monoclinic Zr5HfN6 (C2/m), uniaxial [001] strain of +1.5%, laterally clamped; PET-MAD-S 1.6 (machine-learned potential); energy relative to the unstrained cell: 3.132 meV/atom; uniaxial stress, positive in tension: 5.403 GPa